Calculated properties

Within PET-OMAD-S (machine-learned potential), CoAlO3 (R-3, No. 148) is found to have a volume of 8.5 Å³ per atom.
Within LAK, SnPbSeTe (P4/nmm, No. 129) (remark: doubtful: it includes the strain energy of another functional's geometry) is found to have an energy of formation of -0.40 eV per atom.
A bismuth atom occupying a selenium lattice site in ordered CdS0.5Se0.5 (P3m1, No. 156) (1 in 9) was studied in PET-OMat-S (machine-learned potential), where its substitution energy equals 2.57 eV.
Within PBE+D3(BJ), a sheet of 24H-cadmium iodide (1 layer) is found to have an ionization potential of 6.28 eV.
Within PBEsol, a Pd6GeSi2(10-10) slab (P-62m, No. 189) (5.7 Å film) is found to have a surface energy of 1.75 J/m².
Within PBEsol, a Mo3Ru3Co(11-20) slab (R3m, No. 160) (6.7 Å film) is found to have a surface energy of 2.84 J/m².
Within MACE-MPA-0 (machine-learned potential), Ti2SiGe (C2/m) (remark: doubtful) is found to have an energy of formation of -0.49 eV per atom.
Within MACE-MPA-0 (machine-learned potential), Ge5Si (Imm2) is found to have an energy of formation of 0.01 eV per atom.